Simulation summary

HSE12s run on tetragonal Ga4CuCo5 in P4/mmm, (1 1 0)-oriented surface, 8.0-Å-thick slab (remark: doubtful: it includes the strain energy of another functional's geometry) finished: surface energy γ = 0.20 J/m^2
DFT (LDA) run on tetragonal InNiY2 in P4/mmm, (1 1 0)-oriented surface, 4.8-Å-thick slab (remark: doubtful: it includes the strain energy of another functional's geometry) finished: surface energy γ = 1.05 J/m^2
DFT-PBEsol run on B20 nickel monosilicide, (0 0 1)-oriented surface, 11.2-Å-thick slab finished: surface energy γ = 1.07 J/m^2
DFT (LDA) run on orthorhombic PbSbO2I in Cmcm, (1 0 0)-oriented surface, 11.5-Å-thick slab (remark: doubtful: it includes the strain energy of another functional's geometry) finished: surface energy γ = 0.61 J/m^2
PET-OMat-S (machine-learned potential) run on tetragonal AlNi2V in P4/mmm, (1 1 0)-oriented surface, 5.6-Å-thick slab finished: surface energy γ = 2.13 J/m^2
PET-OMAD-S (machine-learned potential) run on hexagonal GaMg in P-6m2, (11-20)-oriented surface, 9.5-Å-thick slab finished: surface energy γ = 0.66 J/m^2
DFT-PBEsol run on monoclinic ZrAg2Sr2S5 in C2/m, (0 1 0)-oriented surface, 3.9-Å-thick slab finished: surface energy γ = 0.47 J/m^2
DFT (r2SCAN) run on orthorhombic Zn6CaSr5 in Cmmm, (0 1 0)-oriented surface, 8.0-Å-thick slab finished: surface energy γ = 0.62 J/m^2
hybrid DFT (HSE06) run on CsCdBiBr6 in P312, (11-20) surface, 10.9 Å film finished: surface energy γ = 0.12 J/m^2
optPBE-vdW run on monoclinic IrY2Ge in P21/m, (0 1 0)-oriented surface, 8.2-Å-thick slab (remark: doubtful: it includes the strain energy of another functional's geometry) finished: surface energy γ = 1.34 J/m^2
DFT (r2SCAN) run on orthorhombic AgAu5 in Cmmm, (1 0 0)-oriented surface, 12.4-Å-thick slab finished: surface energy γ = 1.05 J/m^2
DFT (r2SCAN) run on SrMg2O3 in Immm, (010) surface, 6.2 Å film finished: surface energy γ = 1.11 J/m^2
hybrid DFT (HSE06) run on SrPd2Sb2 in P4/nmm, (100) surface, 11.6 Å film (remark: doubtful: it includes the strain energy of another functional's geometry) finished: surface energy γ = 0.72 J/m^2
DFT-PBEsol run on orthorhombic Al5Rh6Hf in Cmmm, (0 1 0)-oriented surface, 6.3-Å-thick slab finished: surface energy γ = 2.12 J/m^2
DFT (r2SCAN) run on Sc4PdIn3 in P4/mmm, (110) surface, 4.6 Å film finished: surface energy γ = 1.10 J/m^2
rev-vdW-DF2 run on tetragonal Al4Sc5La in P4/mmm, (1 1 0)-oriented surface, 9.5-Å-thick slab (remark: doubtful: it includes the strain energy of another functional's geometry) finished: surface energy γ = 1.36 J/m^2
PET-OMat-S (machine-learned potential) run on rock-salt SnAs in Fm-3m, (110) surface, 4.0 Å film finished: surface energy γ = 0.27 J/m^2
r2SCAN+SOC run on tetragonal PdBaSiGe2 in I4mm, (1 0 0)-oriented surface, 4.5-Å-thick slab (remark: doubtful: it includes the strain energy of another functional's geometry) finished: surface energy γ = 0.75 J/m^2
DFT-PBEsol run on orthorhombic AlPtSc in Pnma, (0 0 1)-oriented surface, 11.3-Å-thick slab finished: surface energy γ = 1.77 J/m^2
HISS run on orthorhombic Zr6N2O in Pnnm, (0 0 1)-oriented surface, 4.9-Å-thick slab (remark: doubtful: it includes the strain energy of another functional's geometry) finished: surface energy γ = 2.32 J/m^2
optB88-vdW run on AuZn5 in P21/m, (010) surface, 12.0 Å film (remark: doubtful: it includes the strain energy of another functional's geometry) finished: surface energy γ = 1.45 J/m^2
PBEsol+U run on orthorhombic NiRb2Sb2 in Cmcm, (1 0 0)-oriented surface, 11.0-Å-thick slab (remark: doubtful: it includes the strain energy of another functional's geometry) finished: surface energy γ = 0.28 J/m^2
PET-OMat-S (machine-learned potential) run on Mo2Pd3 in I4/mmm, (110) surface, 3.8 Å film finished: surface energy γ = 1.93 J/m^2
PET-MAD-S 1.6 (machine-learned potential) run on tetragonal Tl2SeI4 in I4/mmm, (1 0 1)-oriented surface, 17.6-Å-thick slab finished: surface energy γ = 0.08 J/m^2